Computed values

the reaction Si2Cl6* → 2 SiCl3* on Si-terminated Mo3Si(110) precovered with 3.0 N(CH3)2 per nm², 1.35 nm² cell
functional: harmonic transition-state theory on RPBE//rev-vdW-DF2
remark: the layer rearranges into a higher form than its reference, and a lower one may exist; no saddle was found on the path; may be too fast, as any rise to the separated fragments isn't counted; the reactant is unbound in this method, so this means little
decadic logarithm of the forward rate coefficient in s⁻¹ at 200 °C: -21.8
decadic logarithm of the forward rate coefficient in s⁻¹ at 300 °C: -15.8
decadic logarithm of the forward rate coefficient in s⁻¹ at 400 °C: -11.5

isolated Ni adatom on Au(111) at an A step (square microfacet)
functional: transition-state theory on PBEsol with r2SCAN+rVV10's prefactor
remark: the same calculation in r2SCAN+rVV10 missed its lab check on barriers
single-path hop rate of a step-attached adatom along the step foot at 25 °C: 0.62 s⁻¹
single-path hop rate of a step-attached adatom along the step foot at 100 °C: 240 s⁻¹
single-path hop rate of a step-attached adatom along the step foot at 250 °C: 220000 s⁻¹
single-path hop rate of a step-attached adatom along the step foot at 400 °C: 9.5e+06 s⁻¹

MoC in P-6m2, Ta migration by the interstitial mechanism
functional: r2SCAN meta-GGA
Bader charge on Ta at the saddle point: 1.31 e
magnetic moment of Ta at the transition state: 0 μB
V_rel (saddle point): 26.3 Å³
d_min(Ta-C) at the TS: 1.90 Å
d_min(Ta-Mo) at the TS: 2.24 Å

amorphous In-Zn-O with In:Zn = 1:5, O atom (bonded to 1 In and 3 Zn; 3.07 Å from the defect) at an O vacancy (charge 0; the missing O was bonded to 2 In and 2 Zn; nearest metals In at 1.7 Å, Zn at 1.9 Å, Zn at 2.1 Å, In at 2.9 Å and Zn at 3.2 Å)
functional: r2SCAN meta-GGA
remark: not checked against measurements; a learned potential made the glass; it may ionize in a larger cell; with the core hole its sign may differ
initial-state O 1s core-level binding energy shift relative to the O average in the defect-free film: -0.08 eV
initial-state ΔBE(O 1s) vs. the same atom without the defect: -0.10 eV

TiRu in Pm3̄m, hafnium impurity atoms dissolved, rich limits set by the pure elements or spontaneous vacancies, ignoring other compounds
functional: PBEsol on r2SCAN geometries
remark: the same calculation in r2SCAN missed its lab check; may not be converged with the cell's size; this route is in doubt
equilibrium activation energy for diffusion by the Ru vacancy mechanism, relative to its most stable site (Ru-rich limit): 10.32 eV
activation energy for Ru-vacancy-mediated diffusion at equilibrium under Ti-rich conditions, referenced to the most stable site: 5.79 eV

amorphous In-Ga-Zn oxide (In:Ga:Zn = 2:3:1), Ga atom (neighbours O at 1.88, 1.96, 1.97 and 1.98 Å; H at 1.66 Å; nearest metal Zn at 2.91 Å; 1.66 Å from the defect) at an O vacancy holding one H (charge +1; as H on metal; the missing O was bonded to 1 In, 2 Ga and 1 Zn; nearest metals Ga at 2.0 Å, Zn at 2.1 Å, In at 2.3 Å, Ga at 2.4 Å and Ga at 3.4 Å)
functional: r2SCAN meta-GGA
remark: such values missed their lab check; a learned potential made the glass; includes a lasting rearrangement of the glass
⁷¹Ga quadrupolar coupling constant C_Q: 20.1 MHz
EFG asymmetry parameter η: 0.77

HfZrO4 in Pc, N on O's site next to Si on Hf's site, polar orthorhombic phase, Hf and Zr in alternate (001) planes, charge +3, at a 3-fold site of O, C1 symmetry, local vibrational mode: the highest of 2
functional: PBEsol at r2SCAN's lattice
remark: its lab check passed, but had no case like this
harmonic vibrational wavenumber: 950 cm⁻¹

gas-phase insertion reaction of SiH₂ with MoI₄ giving Mo(SiH₂I)I₃
functional: ωB97X-D3(BJ)
R_Mo–I (reacting bond in reactant 1): 2.53 Å
Mayer bond order (MBO) of the reactive Mo–I bond in the first reactant: 1.28
Hirshfeld charge q_Mo in reactant 1: 0.34 e

amorphous HfO2 on amorphous InGa3Zn2O8, added Al atom (bonded to 5 O at 1.80 to 1.94 Å; 1.2 Å into the amorphous InGa3Zn2O8 from the interface) at Al on Ga's site with added H (charge +1; 1.4 Å into the amorphous InGa3Zn2O8 from the interface) in a stack
functional: r2SCAN ΔSCF on HSE06 geometries
remark: atoms' shifts narrowly missed their lab check; one small model of the interface
Al 2p core-electron binding energy (CEBE) relative to E_v of amorphous InGa₃Zn₂O₈, after one-point calibration to experiment: 72.62 eV

gas-phase oxidative addition WCp2 + HBr → WHCp2Br
functional: PW6B95-D3(BJ)//ωB97X-D3(BJ)
remark: the same calculation in ωB97M-V missed its lab check on activation energies; strong spin-orbit coupling is left out
singlet TS enthalpy relative to isolated reactants (T = 298 K): 4.2 kJ/mol

H loss from SiH₄* to give SiH₃* and H* on the Si-terminated (101̄2) facet of TaSi₂ already carrying 7.9 Br adatoms per nm², 1.53 nm² cell
functional: harmonic transition-state theory on rev-vdW-DF2
remark: this method missed its lab check on clean surfaces' barriers; the surface itself rearranges; an adsorbed state may be short-lived; the layer has a lower arrangement that the search missed; the layer rearranges into a higher form than its reference, and a lower one may exist; may include a further rebuilding of the surface; getting through the layer probably has a higher barrier
log10 k_b (s⁻¹ per site, unit coverages) at 300 °C: 8.1

gaseous WOCl4(py), name: tetrachlorooxo(pyridine)tungsten
functional: PBE0-D3(BJ)//ωB97X-D3(BJ)
remark: not checked against measurements
vertical ionization energy: 9.88 eV
adiabatic ionization energy: 9.22 eV
vertical electron affinity: 2.88 eV
adiabatic electron affinity (EA_a): 3.12 eV
negative-ion vertical detachment energy: 3.34 eV